| Compound | Symmetry | Case | Theory | Remark | Result |
|---|---|---|---|---|---|
| NiN2Se2 | C2/m | electrons | r2SCAN with spin–orbit coupling | The undoped crystal's own electrons and holes change the coefficient by 10 μV/K or more up to 10²⁰ per cm³ at 300 K, up to 10²¹ at 600 K and up to 10²¹ at 900 K, and the second set's often at heavier doping and lower temperature too. Those values hang on the gap, and on giving electrons and holes the same relaxation time. r2SCAN usually makes a gap too narrow. HSE06 gives these bands a gap of 0.30 eV | thermopower S with 1e+18 carriers/cm³ at 900 K -83 μV K⁻¹; thermopower S with 1e+19 carriers/cm³ at 900 K -86 μV K⁻¹; thermopower S with 1e+20 carriers/cm³ at 900 K -112 μV K⁻¹; thermopower S with 1e+21 carriers/cm³ at 900 K -174 μV K⁻¹ |
| monoclinic ZnN2H4Te | P2_1 | - | hybrid DFT (HSE06) | - | ε_∞ 4.37; index of refraction (n) 2.09; birefringence δ 0.334; R (below E_g) 0.125; electronic contribution to the polarizability 12.9 Å³ per formula unit |
| rhombohedral Bi2MgHfO6 | R3 | - | DFT (r2SCAN) | - | position of the strongest Raman peak 72 1/cm; percentage share of the strongest Raman line in the spectrum's area 25; scattering efficiency of the strongest Raman line 680 ×10⁻⁹ per cm per sr; Raman scattering efficiency dS/dΩ summed over all modes 2700 ×10⁻⁹ per cm per sr; ⟨ε_∞⟩ 5.16 |
| rhombohedral GeSb2Se4 | R-3m | holes | r2SCAN with spin–orbit coupling | The undoped crystal's own electrons and holes change the coefficient by 10 μV/K or more up to 10¹⁹ per cm³ at 600 K and up to 10¹⁹ at 900 K, and the second set's often at heavier doping and lower temperature too. Those values hang on the gap, and on giving electrons and holes the same relaxation time. r2SCAN usually makes a gap too narrow. HSE06 gives these bands a gap of 0.30 eV | thermopower S with 1e+18 carriers/cm³ at 600 K 149 μV K⁻¹; thermopower S with 1e+19 carriers/cm³ at 600 K 298 μV K⁻¹; thermopower S with 1e+20 carriers/cm³ at 600 K 198 μV K⁻¹; thermopower S with 1e+21 carriers/cm³ at 600 K 80 μV K⁻¹ |
| CuMgP2O7 | P-1 | - | DFT (r2SCAN) | - | distance to the convex hull 0.0 meV per atom; cohesive energy per atom 5.24 eV per atom; density 3.69 g/cm³ |
| monoclinic ZnSnAsP | Cc | at 600 K | DFT (r2SCAN) | - | median free path ℓ of the phonons that carry heat 280 nm; median speed of heat-carrying phonons 2.6 km s⁻¹; median lifetime of heat-carrying phonons 100 ps |
| Cu2MgSnSe4 | I-42m | - | r2SCAN with spin–orbit coupling | The undoped crystal's own electrons and holes change the coefficient by 10 μV/K or more up to 10¹⁸ per cm³ at 300 K, up to 10¹⁹ at 600 K and up to 10²⁰ at 900 K, and the second set's often at heavier doping and lower temperature too. Those values, of which some even have their sign reversed, hang on the gap, and on giving electrons and holes the same relaxation time. r2SCAN usually makes a gap too narrow. HSE06 gives these bands a gap of 0.91 eV | thermoelectric power of the undoped crystal at room temperature -259 μV K⁻¹; thermoelectric power of the undoped crystal at 600 K -122 μV K⁻¹; thermoelectric power of the undoped crystal at 900 K -82 μV K⁻¹ |
| rhombohedral ZnIn2GeO6 | R3 | - | hybrid DFT (HSE06) | - | ε_∞ 4.04; index of refraction (n) 2.01; birefringence δ 0.054; R (below E_g) 0.113; electronic contribution to the polarizability 13.4 Å³ per formula unit |
| InAlTeO6 | P-31c | holes | r2SCAN with spin–orbit coupling | The holes are so heavy that they may hop rather than move in bands, which the calculation assumes | thermopower S with 1e+18 carriers/cm³ at 600 K 905 μV K⁻¹; thermopower S with 1e+19 carriers/cm³ at 600 K 707 μV K⁻¹; thermopower S with 1e+20 carriers/cm³ at 600 K 508 μV K⁻¹; thermopower S with 1e+21 carriers/cm³ at 600 K 310 μV K⁻¹ |
| monoclinic Ca2MnHfO6 | P2_1/c | - | r2SCAN+U and HSE06 | - | static relative permittivity 23.1 |
| orthorhombic CdSeO4 | Pmn2_1 | - | DFT (r2SCAN) | signs depend on the cell's orientation | e15 coefficient -0.36 C m⁻²; e24 coefficient -0.09 C m⁻²; e31 coefficient -0.67 C m⁻²; e32 coefficient 0.65 C m⁻²; e33 coefficient 0.86 C m⁻² |
| orthorhombic CdSiAsP | I2_12_12_1 | - | hybrid DFT (HSE06) | - | ε_∞ 9.73; index of refraction (n) 3.12; birefringence δ 0.037; R (below E_g) 0.265; electronic contribution to the polarizability 16.0 Å³ per formula unit |